## methylated amorphous SiO2 with 2.8 × 10¹⁴ Si-CH3/cm² and 1.4 × 10¹⁴ OH/cm² (SiOCH model), reaction O-H* + SiMe2(C2H4CF3)(NMe2) → O-SiMe2(C2H4CF3)* + HNMe2 (SiMe2(C2H4CF3)(NMe2) = (dimethylamino)dimethyl(3,3,3-trifluoropropyl)silane), simulation cell cross-section 1.45 nm²
r²SCAN+rVV10 results
remark: one patch of a glass that a learned potential made; the slab may have a lower form
H-N distance at the transition state (a bond that the reaction forms): 1.06 Å
Si-O distance at the transition state (a bond that the reaction forms): 2.43 Å
O-H distance at the transition state (a bond that the reaction breaks): 1.60 Å
Si-N distance at the transition state (a bond that the reaction breaks): 1.88 Å
lower bound on the transition state's imaginary frequency: 95 cm-1
zero-point correction to the transition-state energy (relative to the separated reactants): 0.11 eV

## amorphous Si3N4, surface groups: 4.3 NH2/nm² + 4.3 NH/nm², reaction C3H4F3S* → C3H3F3 + S* + H* at a full inhibitor layer of CF3C2H4SH (bound by CF3C2H4SH + NH2* → C3H4SF3* + NH3; 3.4 per nm²), simulation cell cross-section 1.16 nm²
r²SCAN+rVV10 results
remark: one patch of a glass that a learned potential made; the slab has a lower form
H-N distance at the transition state (a bond that the reaction forms): 1.15 Å
S-C distance at the transition state (a bond that the reaction breaks): 2.22 Å
C-H distance at the transition state (a bond that the reaction breaks): 1.66 Å
lower bound on the transition state's imaginary frequency: 503 cm-1
zero-point correction to the activation barrier: -0.14 eV

## bare TiN(100), reaction APTES → C9H22NO3Si* + H* (by N-H scission, with the H going to the surface's N; APTES = (3-aminopropyl)triethoxysilane), 1.16 nm² cell
r²SCAN+rVV10 results
remark: crowded by its periodic images
H-N distance at the transition state (a bond that the reaction forms): 1.17 Å
N-H distance at the transition state (a bond that the reaction breaks): 1.47 Å
lower bound on the transition state's imaginary frequency: 539 cm-1